{"formula": "NaSrTiBiO6", "sg": "No. 216", "xc": "DFT (r2SCAN)", "cell volume per atom [Å^3/atom]": 12.9}